DFT results

formula	system	functional	remark	shortest Co–Si bond length between adsorbate and surface [Å]	d_min(Co_ads-Co_surf) [Å]	shortest C–Si bond length between adsorbate and surface [Å]	shortest C–Co bond length between adsorbate and surface [Å]	shortest O–Si bond length between adsorbate and surface [Å]	max. Co-C bond length (adsorbate) [Å]
CoCp(CO)2 adsorbed on Si-terminated CoSi2(111) precovered with 5.4 CH3 per nm²	cell cross-section 1.49 nm^2	rev-vdW-DF2	the surface itself rearranges	2.42	2.59	1.96	1.84	1.86	2.29